1. SrAl2As2 (R-3m, no. 166): DFT-PBEsol theoretical gap between filled and empty levels 0.018 eV
2. CaPt3B (P-31m, no. 162), neutral Ca interstitial, vs. pure elements, 30 atoms/cell: DFT-HSE06 (remark: doubtful: it includes the strain energy of another functional's geometry) defect formation energy 4.31 eV
3. MgNi2Al (110) surface (Fm-3m, no. 225), 6.2 Å slab: DFT-PBEsol density of states within about 0.2 eV of the Fermi level 0.576 states/eV per atom
4. MoCrC2 (P-3m1, no. 164), neutral C-on-Cr antisite defect (site 2 of 2), vs. pure elements, 32 atoms/cell: MACE-MPA-0 (machine-learned potential) defect formation energy 4.88 eV
5. HfSnGe2O8 (Imm2), (100) surface, 9.8 Å film: DFT-PBEsol surface energy 0.98 J/m²
6. La2C2O (C2/c): SevenNet-l3i5 (machine-learned potential) shear modulus (Hill average) 27.71 GPa, Young's modulus (Hill average) 75.68 GPa, Poisson's ratio (Hill average) 0.366, longitudinal speed of sound in a polycrystal 4.843 km/s, transverse speed of sound in a polycrystal 2.228 km/s, elastic Debye temperature 280.5 K
7. CaN6 (Fddd, no. 70), substitutional Se on the N site (2-fold site), 1-in-36 replacement: PET-OMat-S (machine-learned potential) substitution energy 3.25 eV
8. Cu3AsS4 (P-43m, no. 215), substitutional Mo on the Cu site, 1-in-12 replacement: r²SCAN+SOC density of states within about 0.4 eV of the Fermi level 0.341 states/eV per atom
9. TaAl (I41/amd), Ga substituting for Al, 1 in 18: r²SCAN+SOC density of states within about 0.4 eV of the Fermi level 0.526 states/eV per atom
10. ordered ZnS0.75Se0.25 (Cm, no. 8): DFT-HSE06 theoretical widest gap near the Fermi level 2.824 eV, theoretical gap between filled and empty levels 2.824 eV
11. cesium calcium iodide (10-10) surface (R-3c, no. 167), 10.0 Å slab: HISS theoretical band gap 5.16 eV
12. RbMnCl3 (Pm-3m), neutral Cl vacancy, 40-atom cell: DFT (LDA) (remark: doubtful) net spin moment of the cell 0.001 μB, largest spin moment on one atom 4.135 μB